Computed values

1. Ta2Mo [I4/mmm], (110) surface, 11.3 Å film: HSE06 (remark: doubtful: it includes the strain energy of another functional's geometry) surface formation energy 2.8 J m-2
2. Cu₂HfS₃ [P2₁/m], (100) surface, t_film = 12.1 Å: rev-vdW-DF2 (remark: doubtful: it includes the strain energy of another functional's geometry) surface formation energy 0.4 J m-2
3. Cs₂NiH₄ [I4/mmm], (100) surface, t_film = 12.2 Å: LDA surface formation energy 0.3 J m-2
4. KFeMo₂O₈ [P3̄m1], (101̄0) surface, t_film = 4.9 Å: r²SCAN+rVV10 (remark: doubtful: it includes the strain energy of another functional's geometry) surface formation energy 2.0 J m-2
5. CoPd3 [P4/mmm], (110) surface, 7.6 Å film: SevenNet-l3i5 (machine-learned potential) surface formation energy 1.4 J m-2
6. CaZn₃Ge₂ [C2/m], (100) surface, t_film = 14.4 Å: PBEsol surface formation energy 0.9 J m-2
7. Hf₂RuAu₆ [C2/m], (001) surface, t_film = 18.5 Å: LDA (remark: doubtful: it includes the strain energy of another functional's geometry) surface formation energy 2.1 J m-2
8. Sc₂Mo₂C₃ [C2/m], (001) surface, t_film = 10.3 Å: r2SCAN surface formation energy 2.1 J m-2
9. ScIn₂AlN₄ [I4̄], (100) surface, t_film = 7.2 Å: PET-OMat-S (machine-learned potential) surface formation energy 2.5 J m-2
10. K₅H₃F₂ [C2/m], (010) surface, t_film = 3.8 Å: SevenNet-l3i5 (machine-learned potential) surface formation energy 0.3 J m-2
11. MgY₂Sc [P4/mmm], (110) surface, t_film = 12.4 Å: r2SCAN surface formation energy 1.0 J m-2
12. CsMo₃Te₃ [P6₃/m], (101̄0) surface, t_film = 8.7 Å: LDA (remark: doubtful: it includes the strain energy of another functional's geometry) surface formation energy 0.2 J m-2
13. Ta2NbSiC4 [P3m1], (11-20) surface, 4.9 Å film: PET-MAD-S 1.6 (machine-learned potential) surface formation energy 2.2 J m-2
14. TiNb [I4/mmm], (110) surface, t_film = 8.2 Å: PBEsol surface formation energy 2.1 J m-2
15. Sr₆RhSb₂ [P6̄2m], (101̄0) surface, t_film = 7.5 Å: r2SCAN surface formation energy 0.5 J m-2
16. TiVO₄ [Pmma], (110) surface, t_film = 6.6 Å: PBEsol surface formation energy 1.1 J m-2